Simulation summary

Within ωB97M-V/SMD//B3LYP-D4, the aqueous Si-N bond-breaking etch reaction between two HF molecules and the SiH(OH)2-NHSiH3 cluster model of SiN_x (extra explicit H2O: 3, etchant: 1 mol/L, preassociated, mechanism: associative) (remark: this method missed its lab check; ωB97M-V's Si-N barriers are far below those from measured etch rates) is found to have a gas-phase electronic component of the free-energy barrier at 25 °C of 20.8 kJ/mol, an implicit solvation contribution to the free energy barrier at 25 °C of -43.1 kJ/mol, a zero-point vibrational energy (ZPVE) contribution to the Gibbs energy of activation at 25 °C of 13.4 kJ/mol, a thermal enthalpy contribution to ΔG‡ at 25 °C of -1.8 kJ/mol and a −TΔ‡S (25 °C) of 56.7 kJ/mol. Within DFT-r2SCAN, a Ga atom (bonded to 4 O; 3.31 Å from the defect) at an O vacancy (charge 0; the missing O was bonded to 3 Ga; nearest metals Ga at 1.4 Å, Ga at 2.2 Å, Ga at 2.8 Å, Zn at 3.3 Å and Ga at 3.3 Å) in a-GaZnO (Ga:Zn = 2:1) (remark: not checked against measurements; a learned potential made the glass; with the core hole its sign may differ) is found to have an initial-state Ga 1s core-level binding energy shift relative to the Ga average in the defect-free film of 0.61 eV and a ΔE_B(Ga 1s, initial state) with respect to the same site in the defect-free cell of 0.24 eV. The reaction Hf(C2H5)2* + 2 F* → Hf vacancy + HfF2(C2H5)2(g) at a top Hf atom (originally bonded to 6 F; already out on the surface, 6.3 Å from its lattice site) on fluorinated (-111) surface of monoclinic HfO2 with 18.3 F atoms per nm² (reconstructed surface, 1.31 nm² cell) was studied in r2SCAN+rVV10 (remark: not checked against measurements; the surface has many rebuilt forms, and lower ones may exist; the surface is metastable, as it has a lower form), where its ΔE_des of the etch product equals 2.53 eV. An F atom (in F5W; bonded to W, and to Ga of the surface; F-W 2.28 Å, F-surface Ga 1.84 Å) of reacted WF6 (split into F5W (on Ga and O) and F (on Ga)) on clean (010) surface of β-Ga2O3 (coverage 0.73 × 10¹⁴ cm⁻²) was studied in r2SCAN ΔSCF on r2SCAN+rVV10 geometries (remark: its lab check passed, but had no case like this; the surface is metastable, as it has a lower form; other products may be lower), where its F 1s binding energy (referenced to the vacuum level of the adsorbate-free surface, calibrated to one measured line) equals 690.88 eV. Within DFT-PBEsol, the band of the twist of CH2 bonded to C and Ga (mixed with the rock of CH3 bonded to C; the lower in wavenumber of 2 such; one mode per cell) at the reacting site after the step O-H* + GaEt3 → O-GaEt2* + C2H6 on hydroxylated monoclinic HfO2(-111) with terminal and bridging OH densities of 2.3 and 2.3 nm⁻² respectively (supercell cross-section 1.3 nm²) (remark: such values missed their lab check in r2SCAN+rVV10; the product may have lower forms) is found to have a harmonic frequency of 1162 cm-1. Within DFT-r2SCAN, a cobalt-on-silicon substitution in dinickel silicide (Ni2Si) (space group Pnma) (remark: not checked against measurements) is found to have a dissolution energy of Co with elemental bulk Co and Si as reference states of 1.70 eV. Within DFT-PBEsol, the band of the antisymmetric Mo-O stretch of O bonded to Ir and Mo (one mode per cell) at the reacting site after the step MoO2Cl2 → MoO2Cl* + Cl* on bare Ir(111) (1.0 nm² cell) (remark: the product may have lower forms) is found to have an average length of the bonds undergoing the stretching vibration of 1.774 Å. Within r2SCAN with semicore states, an In atom (bonded to 6 O at 2.09 to 2.28 Å) in a-InGaO (In:Ga = 2:1) (defect-free, melt-quenched sample 6) (remark: such values missed their lab check, which had only other elements; a learned potential made the glass) is found to have an indium-115 quadrupolar coupling C_Q of -100 MHz. initially bare Ag(111), after adsorbing 13.9 O per nm² (0.86 nm² cell) was studied in r2SCAN+rVV10 (remark: a rebuilt layer, which a real surface needn't reach), where its q_Ag from Bader analysis before modification, averaged over surface Ag that will bond to 1 added O equals 0.00 e, its mean atoms-in-molecules (AIM) Bader charge after the modification for surface Ag having 1 added O in its coordination shell equals 0.18 e, its mean Ag–Ag back-bond length before modification, for back bonds that stay intact, surface Ag bonded to 1 of the added O equals 2.880 Å and its mean Ag–Ag back-bond length after modification, intact back bonds of surface Ag bonded to 1 added O equals 2.902 Å. An ordered monolayer of the silanetriol C11H24O3Si (O-H* + R-Si(OH)3 → O-Si(OH)2R* + H2O, R = undec-10-enyl) on β-Si3N4(0001) surface with 6.0 OH/nm² and 6.0 NH/nm² (surface density 2 molecules per nm², 1 in each cell) was studied in r2SCAN+rVV10 on rev-vdW-DF2 geometries (remark: not checked against measurements; the silanes aren't cross-linked; the uncoated surface has a lower, rebuilt form), where its reaction energy per molecule relative to the uncoated surface and gas-phase molecules (negative = favorable) equals -1.45 eV. A Zn atom (bonded to 4 O; 3.85 Å from the defect) at an O vacancy (charge +2; the missing O was bonded to 2 Ga and 2 Zn; nearest metals Zn at 2.1 Å, Ga at 2.2 Å, Ga at 2.5 Å, Zn at 2.6 Å and Zn at 3.1 Å) in amorphous Ga-Zn oxide (Ga:Zn = 1:2) was studied in HSE06 on r2SCAN geometries (remark: such values missed their lab check; a learned potential made the glass; includes a lasting rearrangement of the glass), where its nuclear quadrupole coupling constant C_Q of ⁶⁷Zn equals 23.7 MHz. Within HSE06 on r2SCAN geometries, an In atom (with a share of the trapped electrons; neighbours O at 2.12, 2.24, 2.33 and 2.45 Å; nearest metal In at 2.99 Å; 2.13 Å from the defect) at an O vacancy holding one H (charge -1; as H on metal; the missing O was bonded to 4 In; nearest metals In at 1.5 Å, In at 2.1 Å, In at 2.2 Å, In at 2.5 Å and Zn at 3.7 Å) in a-InGaZnO (In:Ga:Zn = 5:1:6) (remark: such values missed their lab check, which had only other elements; a learned potential made the glass; it may ionize in a larger cell; metals trap two of the electrons, and in HSE06 such forms are almost never as stable as charge +1) is found to have an indium-115 quadrupolar coupling C_Q of -360 MHz and a η_Q of 0.09. A Si atom (bonded to 1 F at 1.57 Å and 3 O at 1.59 to 1.61 Å; bonded to the added F; 3.7 Å into the amorphous SiO2 from the interface) at an O vacancy with added 2 F (charge 0; 5.3 Å into the amorphous SiO2 from the interface) in a stack of SiO2 on InGaZnO4 (both amorphous, model 2) was studied in HSE06 ΔSCF (remark: atoms' shifts narrowly missed their lab check; one small model of the interface; the frozen core made Si's shifts 12% too large in test molecules), where its ΔBE(Si 2p) vs. the interior mean of defect-free amorphous SiO2 equals 0.13 eV. Zinc diffusion by exchange with a vacancy in zirconium(IV) carbide (ZrC) (space group Fm-3m) (replacing carbon, with a carbon-site vacancy as its partner) was studied in RPBE on r2SCAN geometries (remark: not checked against measurements; activation energies built on it missed their lab check), where its migration energy for three-dimensional diffusion equals 3.01 eV and its maximum saddle-point energy of the dopant-moving jumps, with the lowest dopant–vacancy pair as zero equals 1.69 eV. Within r2SCAN ΔSCF on HSE06 geometries, a C atom (bonded to 4 Si at 1.79 to 1.86 Å; 2.7 Å from the defect's centre; 1.6 Å into the 4H-SiC from the interface at the Si face (0001) of 4H-SiC) at interstitial H (charge 0; spin moment 1 μB; 1.1 Å into the amorphous SiO2 from the interface at the Si face (0001) of 4H-SiC) in a stack of nitrided SiO2 film on the polar 4H-SiC surfaces (remark: atoms' shifts narrowly missed their lab check; one small model of the interface; the mean of any spin-split line) is found to have a C 1s CLS vs. the mean BE inside defect-free 4H-SiC of -0.72 eV. Within DFT-r2SCAN, scandium-doped ZrO2, antipolar orthorhombic phase (Pbca), 12.5% of cation sites doped, 3.12% of oxygen sites vacant as compensation (epitaxially strained to the (111) plane of the polar phase at +2% biaxial strain, in its own lowest-energy orientation, single Zr28Sc4O62 SQS) (remark: not checked against measurements) is found to have a shortest pseudocubic lattice parameter of 5.098 Å, an intermediate pseudocubic lattice constant of 5.154 Å and a longest pseudocubic lattice constant of 5.275 Å. A loss peak (mostly the O-H stretch of weakly hydrogen-bonded OH bonded to Si; the higher in wavenumber of 2 such) in the infrared difference spectrum (after less before, reacting groups only, field normal to the surface, 20 cm-1 line width) of the step O-HfI3* + H → O-HfI2* + HI (earlier: HfI4 binds at O-H and loses I as HI) on α-cristobalite SiO2(101) with 4.9 single silanols per nm² (1.6 nm² cell) was studied in r2SCAN+rVV10 (remark: not checked against measurements; the product may have lower forms), where its equivalent single-line IR intensity of the bleach (peak-height basis, per cell) equals 130 km/mol. Within transition-state theory on rev-vdW-DF2 on r2SCAN+rVV10 geometries, one NH3 molecule in glassy TiSi2O6 (remark: not checked against measurements; a learned potential made the glass; uncertain by an order of magnitude or more; a real film may be far more permeable; in some cells one of the path's saddles is unconfirmed, so the barrier may be too low, or a lower path may be missing, or counted from a lower form of the glass) is found to have a dilute-gas permeability at 200 °C (log10 of the value in mol/(m s Pa), median of 5 cells) of -21.5, a dilute-gas permeability at 400 °C (log10 of the value in mol/(m s Pa), median of 5 cells) of -19.6 and a dilute-gas permeability at 900 °C (log10 of the value in mol/(m s Pa), median of 5 cells) of -17.9. Within DFT-r2SCAN, brittle cleavage along a (0001) sheet of Co solutes occupying Ru lattice sites in elemental ruthenium (Ru) (space group P6_3/mmc) (cobalt sheet concentration 3.95/nm², equivalent to 1 in every 4 primitive planar cells, neutral supercell, split at an interlayer distance of 2.13 Å) is found to have a normal traction T_n at rigid opening δ = 0.25 Å of 31.1 GPa, a normal traction T_n at rigid opening δ = 0.45 Å of 37.1 GPa, a normal traction T_n at rigid opening δ = 0.53 Å of 37.5 GPa, a normal traction T_n at rigid opening δ = 0.65 Å of 36.9 GPa, a normal traction T_n at rigid opening δ = 0.9 Å of 32.4 GPa and a normal traction T_n at rigid opening δ = 1.4 Å of 20.2 GPa. P21/c Hf0.5Zr0.5O2 with 12.5% of the cations replaced by Al and 6.25% by Mo (zero pressure, one Hf13Zr13Al4Mo2O64 SQS) was studied in DFT-r2SCAN (remark: not checked against measurements), where its calculated bandgap energy (counting any defect levels) equals 2.29 eV. a near-interface V_O–H defect in the o-Hf0.5Zr0.5O2(100)/a-SiO2 stack (orthorhombic Hf0.5Zr0.5O2 side, distance to interface 1 = 5.9 Å) was studied in TASK (remark: one site in one model; the passivant doesn't stay bonded at the defect; a nearby site is lower; a lower state of another sort isn't counted; its depth differs with its charge; the same calculation in HSE06 missed its lab check), where its ε(+3/+1) above the valence band of orthorhombic-phase Hf0.5Zr0.5O2 equals 1.77 eV. Within r2SCAN+rVV10//rev-vdW-DF2, the reaction Si(CH3)(N(CH3)2)* → N(CH3)2* + SiCH3* on W(110) (remark: not checked against measurements) is found to have a reaction energy with each species adsorbed separately of -0.64 eV. gaseous BCl(NMe2) (name: chloro(dimethylamido)boron) was studied in G0W0@ωB97X-D3(BJ)//ωB97X-D3(BJ) (remark: not checked against measurements), where its ionisation energy of occupied level 1, counted from the highest, degenerate levels grouped equals 8.1 eV, its ionisation energy of occupied level 2, counted from the highest, degenerate levels grouped equals 10.0 eV, its ionisation energy of occupied level 3, counted from the highest, degenerate levels grouped equals 11.9 eV, its ionisation energy of occupied level 4, counted from the highest, degenerate levels grouped equals 12.3 eV, its ionisation energy of occupied level 5, counted from the highest, degenerate levels grouped equals 12.5 eV and its ionisation energy of occupied level 6, counted from the highest, degenerate levels grouped equals 13.8 eV. An In atom (bonded to 6 O; 2.69 Å from the defect) at interstitial H (charge -1; as a hydroxyl; nearest metals In at 2.6 Å, In at 2.7 Å, In at 2.8 Å, In at 3.5 Å and In at 3.6 Å) in amorphous In2O3 was studied in DFT-r2SCAN (remark: such values missed their lab check, which had only other elements; a learned potential made the glass; the structure isn't a minimum in HSE06; it may ionize in a larger cell; metals trap two of the electrons, and in HSE06 such forms are almost never as stable as charge +1; includes a lasting rearrangement of the glass; the sign means little, as η is near 1), where its indium-115 quadrupolar coupling C_Q equals 154 MHz and its η_Q equals 0.94.